Calculated properties

compound & symmetry & case & method & remark & result \\
\hline
gas-phase dissociative electron attachment e⁻ + MnCp(OH) → Mn(OH)⁻ + Cp & - & - & CCSD(T)//ωB97X-D3(BJ) & not checked against measurements & thermochemical threshold at 0 K 2.39 eV \\
α-quartz silica & - & aluminum–aluminum defect pair (Al$_{\mathrm{Si}}$–Al$_{\mathrm{Si}}$), in its lowest form at each charge & HSEsol & not checked against measurements & (+1/0) charge transition level above the VBM 0.20 eV; pressure dependence of the (+1/0) level above E$_V$, d(E$_T$ − E$_V$)/dP 39 meV/GPa; pressure coefficient of the (+1/0) transition level relative to the conduction band, as depth below the CBM 65 meV/GPa \\
hafnium oxide (HfO$_2$) & Pca2$_1$, No. 29 & fluorine–yttrium defect pair (F$_{\mathrm{O}}$–Y$_{\mathrm{Hf}}$), charge -1, spin 1/2, on the O site with 3 Hf at a mean 2.10 Å, about C1 symmetry, nucleus: Hf with 7 O at 2.04 to 2.27 Å, 5.75 Å from the atom with the most spin & DD-PBE0 on HSE06 geometries & hardly checked against measurements for such a metal; this charge is never the stable one; the electron may be partly the host's own; the orbital term is left out, and may be large; the isotropic part lacks core polarization & ¹⁷⁷Hf Fermi contact hyperfine interaction 15.0 MHz; dipolar ¹⁷⁷Hf hyperfine coupling constant T (A∥ = a$_{iso}$ + 2T) 0.41 MHz \\
4H-silicon carbide & - & silicon–fluorine defect pair (Si$_{\mathrm{C}}$–F$_{\mathrm{i}}$), 4H polytype, charge 0, spin 1/2, on the hexagonal site of C, about Cs symmetry, nucleus: Si with 4 C at 1.88 to 1.89 Å, 4.84 Å from the atom with the most spin & PBEsol on HSE06 geometries & this charge is never the stable one; the isotropic part lacks core polarization & ²⁹Si isotropic hyperfine coupling constant -14.9 MHz; anisotropic ²⁹Si hyperfine constant b (A∥ = a + 2b) -2.84 MHz \\
H/Si(110) (H-capped everywhere but the reacting site) & - & band of the Ge-H stretch of GeH bonded to Ge and two Si (one mode per cell) at the reacting site before the step CH3* + H* → CH4(g) (at two bonded surface atoms (Ge-CH3 and Ge-H)), 1.3 nm² cell & r2SCAN+rVV10 & not checked against measurements & infrared intensity per cell for polarization perpendicular to the surface 17 km/mol \\
tin (Sn) & I4$_1$/amd, No. 141 & white-tin-type structure, in tension along [100], other stresses relaxed & r2SCAN meta-GGA & - & shortest Sn–Sn bond length at peak stress among bonds present in the unstrained crystal 3.1 Å; maximum Sn-Sn distance at maximum stress among pairs that are neighbors at zero strain 3.21 Å \\
adsorbed I atom on the Si-terminated NbSi$_2$(10$\bar{1}$2) surface precovered with 7.8 CH$_3$O/nm² & - & 1.53 nm² cell & rev-vdW-DF2 & the surface itself rearranges & smallest bond length between I of the adsorbate and Si of the surface 2.95 Å; smallest bond length between I of the adsorbate and Nb of the surface 2.99 Å \\
bare Ta(110) & - & Ga atom (in C2H5Ga; bonded to C, and to 3 Ta of the surface) of reacted GaEt3 (split into C2H5Ga (on Ta), C2H5 (on Ta), C2H4 (on Ta) and H (on Ta)), coverage 0.81 per nm² & r2SCAN ΔSCF on r2SCAN+rVV10 geometries & its lab check passed, but had no case like this; its calibration, in a metal, may not carry over; other products may be lower & E$_B$(Ga 2p3/2) (E$_F$ = 0, calibrated to one experimental line) 1115.89 eV \\
otherwise clean Si0.5Ge0.5(001)-2×1, strained to the lattice of Si (−2.0%) & - & reaction BCl* → B* + Cl* (decomposition of an adsorbed fragment; the group's Cl moves to a surface Ge atom that is bonded to its site) bridging neighbouring atoms of two dimers in one row (Si and Si), 2.36 nm² cell & transition-state theory on r2SCAN+rVV10 & this method missed its lab check on barriers; a state with two lone dangling bonds may have a lower, spin-polarized form; one random arrangement of the alloy; the reference surface relaxed to a lower form & log10 of the rate coefficient for crossing the barrier, in s⁻¹, at 400 °C 2.5; log10 of the rate coefficient for crossing the barrier, in s⁻¹, at 600 °C 4.8; log10 of the rate coefficient for crossing the barrier, in s⁻¹, at 800 °C 6.3; log10 of the rate coefficient for crossing the barrier, in s⁻¹, at 1000 °C 7.3 \\
reaction intermediate for oxidation of the Ga-As bond in Ga(OH)$_2$(H$_2$O)-AsH$_2$ (GaAs cluster) by aqueous Cl$_2$ & - & 3 further explicit waters, etchant at 1 mol/L, multistep oxidation; at this point: with the bond whole and no new group other than water on the metal after the oxidant has split & B3LYP-D4/C-PCM & - & Ga–As(leaving group) distance 2.556 Å \\
Ag diffusion along the Σ17 (410)[001] symmetric tilt grain boundary in fcc Cu & - & - & r2SCAN meta-GGA & this method missed its lab check; may depend on the cell's width & silver interstitial or interstitialcy migration barrier in the [001] direction 1.06 eV; silver interstitial or interstitialcy migration barrier in the [1$\bar{4}$0] direction 2.00 eV \\
reaction Cu(CH3)* + H* → Cu* + CH4* on Al/Cu-terminated η2-CuAl(001) (axes b < c < a) & - & - & RPBE//rev-vdW-DF2 & this method puts whole depositions too far uphill & ΔE$_{rxn}$ (species adsorbed separately) -0.07 eV \\